DFT results

ωB97X-D3(BJ) gives the transition state of the gas-phase silylation Mo((CH3)3CN)2Cl2 + Si2H6 → Mo((CH3)3CN)2(SiH3)Cl + SiH3Cl (on the singlet surface) a d(Mo–Cl) of the breaking bond of 2.45 Å, a MBO of the breaking Mo–Cl bond of 0.73, a Si–Si distance of the bond being broken of 2.66 Å, a Si-Si Mayer bond order (breaking bond) of 0.46, a length of the developing molybdenum–silicon bond of 2.65 Å and a MBO of the forming Mo–Si bond of 0.55. ωB97X-D3(BJ) predicts that the gas-phase insertion MoCp2Cl2 + SiH2 → Mo(SiH2Cl)Cp2Cl has a r(Mo–Cl) of the reacting bond in the first reactant of 2.44 Å, a Mo-Cl Mayer BO (reacting bond, reactant 1) of 0.91 and a Hirshfeld charge of Mo in the first reactant of 0.50 e. ωB97X-D3(BJ) predicts that the gas-phase protolysis MoCp2Cl2 + HCl → MoCpCl3 + CpH has a r(Mo–Cl) for the bond formed in the first product of 2.31 Å, a Mayer bond order of the new Mo-Cl bond in the first product of 1.04, a Mo Hirshfeld charge (first product) of 0.55 e, a length of the newly formed H–C bond in the second product of 1.11 Å and a MBO of the newly formed H–C bond in product 2 of 0.92. ωB97X-D3(BJ) gives the vapor-phase ligand metathesis of MoO2F2 with TiCl4 giving MoO2ClF and TiCl3F a r(Mo–Cl) for the bond formed in the first product of 2.24 Å, a Mayer bond order of the new Mo-Cl bond in the first product of 0.99, a Mo Hirshfeld charge (first product) of 0.99 e, a length of the newly formed Ti–F bond in the second product of 1.73 Å, a MBO of the newly formed Ti–F bond in product 2 of 1.03 and a partial atomic charge of titanium in the second product (Hirshfeld method) of 0.52 e. ωB97X-D3(BJ) predicts that the gas-phase silylation Mo((CH3)3CN)2Cl2 + SiH4 → Mo((CH3)3CN)2(SiH3)Cl + HCl has a r(Mo–Cl) of the reacting bond in the first reactant of 2.29 Å, a Mo-Cl Mayer BO (reacting bond, reactant 1) of 0.93, a Hirshfeld charge of Mo in the first reactant of 0.70 e, a r(H-Si) for the reacting bond of reactant 2 of 1.48 Å and a second-reactant Mayer bond order for the H–Si bond that undergoes reaction of 0.96. ωB97X-D3(BJ) gives the saddle point for the gas-phase Mo(NH2)Cl4 + NH3 → Mo(NH2)2Cl3 + HCl protonolysis reaction (S = 1/2 pathway) a d(Mo–Cl) of the breaking bond of 3.10 Å, a MBO of the breaking Mo–Cl bond of 0.27, a d(H–N) of the breaking bond of 1.59 Å, a MBO of the breaking H–N bond of 0.15, a length of the developing molybdenum–nitrogen bond of 2.01 Å and a MBO of the forming Mo–N bond of 0.92. ωB97X-D3(BJ) gives the gas-phase MoCl4 + GeH3 → MoCl3 + GeH3Cl abstraction transition state (quartet path) a d(Mo–Cl) of the breaking bond of 2.34 Å, a MBO of the breaking Mo–Cl bond of 0.81, a length of the developing germanium–chlorine bond of 2.54 Å and a MBO of the forming Ge–Cl bond of 0.37. ωB97X-D3(BJ) gives the gas-phase protolysis MoH2Cl3 + H2 → MoH3Cl2 + HCl a r(Mo–Cl) of the reacting bond in the first reactant of 2.25 Å, a Mo-Cl Mayer BO (reacting bond, reactant 1) of 1.08, a Hirshfeld charge of Mo in the first reactant of 0.56 e, a length of the reacting H–H bond in the second reactant of 0.76 Å and a Mayer bond index of the reacting H–H bond of the second reactant of 1.00.